Calculated properties

According to LDA (VWN), InFe₃ in P6₃/mmc (uud spin arrangement) has an electronic DOS in a window of about ±0.2 eV centered on the Fermi energy of 1.647 states/eV per atom, a spin polarization P close to the Fermi level of 7.66 %, a max. atomic spin moment m_s of 2.032 Bohr magnetons and an energy referenced to the calculation started from parallel spins of 238.2 meV per Fe atom. According to PBEsol, V5ReFe4 in P4/mmm has an electronic DOS in a window of about ±0.2 eV centered on the Fermi energy of 1.159 states/eV per atom, a spin polarization P close to the Fermi level of 54.17 % and a max. atomic spin moment m_s of 0.949 Bohr magnetons. According to PBEsol+SOC, Ti2Te3 in R-3 has an electronic DOS in a window of about ±0.2 eV centered on the Fermi energy of 0.681 states/eV per atom. At the HSE12s level, Ag₅ZrLu₄ in P4/mmm (fixed Sc₄ZrAg₅ cell) shows an electronic DOS in a window of about ±0.2 eV centered on the Fermi energy of 0.609 states/eV per atom. At the PBEsol+SOC level, Sn₃Y in Pm3̄m (fixed USn₃ cell) shows an electronic DOS in a window of about ±0.2 eV centered on the Fermi energy of 0.533 states/eV per atom. At the rVV10 level, WTe₃ in Cmcm (strained +1.8% in shear between [001] and [100]) shows an electronic DOS in a window of about ±0.2 eV centered on the Fermi energy of 0.446 states/eV per atom, an E(ε) − E(0) of 1.345 meV/atom and a shear stress of 0.889 GPa. According to SOGGA, Zn₃CuPt₄ in I4/mmm (ε_biax = +3% in the (110) plane) has an electronic DOS in a window of about ±0.2 eV centered on the Fermi energy of 0.299 states/eV per atom. According to MS-PBEl, AlTi₂C MAX phase (uniaxial ε_[0001] = +2%, ε_⊥ = 0) has an electronic DOS in a window of about ±0.2 eV centered on the Fermi energy of 0.343 states/eV per atom. According to OFR2, Cu₂ThSb₂ in P3̄m1 (+2.25% equibiaxial strain in (0001), other strain components zero) has an electronic DOS in a window of about ±0.2 eV centered on the Fermi energy of 0.092 states/eV per atom, an E(ε) − E(0) of 15.99 meV/atom and a ⟨σ_∥⟩ (tension positive) of 4.559 GPa. At the r2SCAN level, Ir₇Ti₂ in Fmmm shows an electronic DOS in a window of about ±0.2 eV centered on the Fermi energy of 0.946 states/eV per atom. According to r2SCAN-L, BaAu in Pnma (+1.5% uniaxial strain along [010], other dimensions held) has an electronic DOS in a window of about ±0.2 eV centered on the Fermi energy of 0.655 states/eV per atom. According to LAK, La2PdPtGe2N2 in P-4m2 has an electronic DOS in a window of about ±0.2 eV centered on the Fermi energy of 0.387 states/eV per atom. At the PBEsol level, MgRu₂Nb in Fm3̄m shows an electronic DOS in a window of about ±0.2 eV centered on the Fermi energy of 0.740 states/eV per atom, an avg. Fermi velocity v_F of 4.070 10⁵ m/s, a G_H of 90.98 GPa, an isotropic Young's modulus in the Voigt–Reuss–Hill (VRH) scheme of 238.2 GPa, an elastic stiffness coefficient c11 of 326.6 GPa and an elastic stiffness coefficient c12 of 148.6 GPa. At the OFR2 level, PbHgSe2 in C2/m shows an electronic DOS in a window of about ±0.2 eV centered on the Fermi energy of 0.155 states/eV per atom. At the HSE12s level, NiW₃Ti₂ in C2 (P = 8 GPa) shows an electronic DOS in a window of about ±0.2 eV centered on the Fermi energy of 0.542 states/eV per atom. At the optB88-vdW level, Y₃Mg₂ in P4/mmm shows an electronic DOS in a window of about ±0.2 eV centered on the Fermi energy of 1.312 states/eV per atom.